## Nb2Sn3 (110) [Cmce], 11.2 Å slab
PBEsol results
DOS within ~0.2 eV of E_F: 0.557 states/eV per atom

## GaAl4P2As3 (100) [I-4m2], 4.0 Å slab
GAM results
E_vac − E_CBM: 3.33 eV